Computed values

| compound | symmetry | case | method | remark | result |
|---|---|---|---|---|---|
| ordered Hf$_{0.2}$Zr$_{0.8}$N | R$\bar{3}$m | - | rev-vdW-DF2 | - | density of states within about 0.4 eV of the Fermi level 0.321 states/eV per atom |
| Ga4TeSe2S | P3m1 | neutral Ga-on-Se antisite (site 1 of 2), 32-atom cell | PBE+D3(BJ) | doubtful: the moment doesn't fit the electron count, so bands are partly filled on this k-mesh | net spin moment of the cell 0.778 μB; largest spin moment on one atom 0.110 μB |
| Fe2CoPd | Cmcm | (001) surface, 6.1 Å film | optB88-vdW | - | density of states within about 0.2 eV of the Fermi level 1.056 states/eV per atom; spin polarisation near the Fermi level -61.99 %; largest spin moment on one atom 3.027 μB |
| NaFeO2 | R-3m | (11-20) surface, 7.1 Å film | PET-OMat-S (machine-learned potential) | - | surface energy 1.16 J/m² |